amorphous SiO2 with 4.1 OH per nm², Mo(CO)6 adsorbed on a full inhibitor layer of octylphosphonic acid (bound by OctPO3H2 + OH* → PC8H18O3* + H2O; 4.1 per nm²), 1.45 nm² cell
functional: r2SCAN+rVV10
remark: not checked against measurements; one patch of a glass that a learned potential made; the slab has a lower form
energy of molecular adsorption, with negative values meaning bound: -0.51 eV

bare Ru(0001), reaction C2F3O2* + H2 → CF3COOH + H* at a full inhibitor layer of CF3COOH (bound by CF3COOH → C2O2F3* + ½ H2; 6.3 per nm²), 1.57 nm² cell, gas at 10 Pa
functional: transition-state theory on r2SCAN+rVV10
remark: this method missed its lab check on layers' densities and losses
Arrhenius activation energy for reaction from the adsorbed state (250 °C): 0.87 eV
log10(A / s⁻¹) for the reaction from the adsorbed state at 250 °C: 12.7
log10 of the first-order rate constant for reaction of the adsorbed species, in s⁻¹, at 250 °C: 4.3
log10 of the reverse rate constant in s⁻¹ at 250 °C: 8.1
Arrhenius activation energy for product desorption into the gas phase at 250 °C: 0.70 eV
log10 of the pre-exponential factor for product desorption in s⁻¹ at 250 °C: 19.4

clean (110) facet of Mo, reaction [C5H14NSi]* + Ta(NtBu)(NMe2)3 → NMe2* + [C5H14NSi]Ta(NtBu)(NMe2)2* (Ta(NtBu)(NMe2)3 = (tert-butylimido)tris(dimethylamido)tantalum) at a full inhibitor layer of (dimethylamino)trimethylsilane (bound by SiMe3(NMe2) → SiC5H14N* + ½ H2; 2.0 per nm²), A = 1.54 nm² per cell
functional: r2SCAN+rVV10
remark: an unconfirmed saddle
shorter forming-or-breaking Ta-N distance at the TS: 2.21 Å
reacting Ta-N distance at the transition state (longer of two): 3.53 Å
N–Mo distance between the reacting atoms in the transition state: 5.08 Å

TiN(100) (clean surface), reaction Rh(acac)3 → Rh(acac)2* + acac* (Rh(acac)3 = tris(acetylacetonato)rhodium), A = 1.78 nm² per cell
functional: RPBE//r2SCAN+rVV10
remark: not checked against measurements
energy change of reaction from isolated reactants to adsorbed products: -0.66 eV

amorphous HfO2 with 6.7 F per nm², reaction Ru(tmm)(CO)3 → Ru(tmm)(CO)2* + CO (Ru(tmm)(CO)3 = tricarbonyl(trimethylenemethane)ruthenium), 1.19 nm² cell, gas at 10 Pa
functional: transition-state theory on ωB97M-V//r2SCAN+rVV10
remark: r2SCAN+rVV10 missed its lab check on sticking probabilities; one patch of a glass that a learned potential made; the slab has a lower form
log10(r_net / s⁻¹) per site at 150 °C, competing reactions neglected: -10.7
log10(r_net / s⁻¹) per site at 250 °C, competing reactions neglected: -8.9
log10(r_net / s⁻¹) per site at 350 °C, competing reactions neglected: -7.6
log10(r_net / s⁻¹) per site at 450 °C, competing reactions neglected: -6.6

clean (111) facet of Cu, reaction Ru(EtCp)(NC4H4) → Ru(EtCp)* + NC4H4* (Ru(EtCp)(NC4H4) = (ethylcyclopentadienyl)(pyrrolyl)ruthenium) at a full inhibitor layer of aniline (bound by aniline → C6H6N* + ½ H2; 5.4 per nm²), less one molecule per cell,, supercell area 1.48 nm², p_gas = 10 Pa
functional: transition-state theory on rev-vdW-DF2//r2SCAN+rVV10
remark: not checked against measurements; a higher saddle may lie on the way; a surface atom is drawn up, over an unknown barrier; from a constrained structure, not a true saddle; the product can fall back, so it assumes a further step that takes 1 s; with estimated vibrations
log10(r_net / s⁻¹) per site at 150 °C, competing reactions neglected: -29.9
log10(r_net / s⁻¹) per site at 250 °C, competing reactions neglected: -25.6
log10(r_net / s⁻¹) per site at 350 °C, competing reactions neglected: -23.5

bare W(110), reaction Mo(NMe2)4 → Mo(NMe2)3* + NMe2* (Mo(NMe2)4 = tetrakis(dimethylamido)molybdenum) at a full inhibitor layer of butanethiol (bound by BuSH → C4H9S* + ½ H2; 6.1 per nm²), 1.48 nm² cell, gas at 10 Pa
functional: transition-state theory on r2SCAN+rVV10
remark: not checked against measurements; a surface atom is drawn up, over an unknown barrier; from a constrained structure, not a true saddle; the final products' energy is unknown; with estimated vibrations
log10(r_net / s⁻¹) per site at 150 °C, competing reactions neglected: -106.4
log10(r_net / s⁻¹) per site at 250 °C, competing reactions neglected: -87.3
log10(r_net / s⁻¹) per site at 350 °C, competing reactions neglected: -74.2

amorphous Si3N4 with 4.3 NH2 and 4.3 NH per nm², carrying the product of N-H* + Ru(cymene)(chd) → N-Ru(cymene)(chd·H)*, reaction Ru(cymene)(chd·H)* + H2 → Ru(chd·H)(H2)* + cymene (with the co-reactant's H-H bond parted), supercell area 1.16 nm², p_gas = 10 Pa
functional: transition-state theory on optB88-vdW//r2SCAN+rVV10
remark: not checked against measurements; a lower path may exist; crowded by its periodic images; its edge-sharing tetrahedra may be unusually reactive; one patch of a glass that a learned potential made; the reference surface relaxed to a lower form; the saddle covers only part of the step; the slab has a lower form; the surface rearranged as it relaxed; with estimated vibrations
Arrhenius activation energy for reaction from the adsorbed state (250 °C): 0.89 eV
log10 of the first-order rate constant for reaction of the adsorbed species, in s⁻¹, at 250 °C: 2.9
log10 of the reverse rate constant in s⁻¹ at 250 °C: 1.7
log10 of the reaction probability at 250 °C: -10.5